Calculated properties

* tetragonal LaInAs (space group P4/nmm, #129): r2SCAN+rVV10 magnetic moment per atom 0.0 μB per atom
* SrSc7In7TiF48 (space group P1): r2SCAN0 magnetic moment per atom 0.0 μB per atom
* Hg3Sc2S6 (space group R-3): r2SCAN+rVV10 magnetic moment per atom 0.0 μB per atom
* tetragonal Sr₂TaO₄ (space group I4/mmm, #139): r2SCAN+rVV10 magnetic moment per atom 0.0 μB per atom
* orthorhombic AuHf₁₅Ti₇NbO₄₈ (space group Cmm2, #35): r2SCAN meta-GGA magnetic moment per atom 0.0 μB per atom
* rhombohedral SrNi₄O₈ (space group R3̄m, #166): r2SCAN+U+rVV10 magnetic moment per atom 0.0 μB per atom
* rhombohedral HgSn₉Se₁₈ (space group R3̄m, #166): r2SCAN+rVV10 magnetic moment per atom 0.0 μB per atom
* cubic Cs₂TlBiO₃ (space group P2₁3, #198): HSE06 hybrid DFT magnetic moment per atom 0.0 μB per atom
* monoclinic ScGaWO₆ (space group C2/c, #15): r2SCAN meta-GGA magnetic moment per atom 0.0 μB per atom
* hexagonal TiW₂C₃ (space group P6₃/mmc, #194): r2SCAN meta-GGA magnetic moment per atom 0.0 μB per atom
* hexagonal ScAl₃C₃ (space group P6₃/mmc, #194): HSE06 hybrid DFT magnetic moment per atom 0.0 μB per atom
* trigonal Nb₅WOs₂ (space group P3₁21, #152): r2SCAN meta-GGA magnetic moment per atom 0.0 μB per atom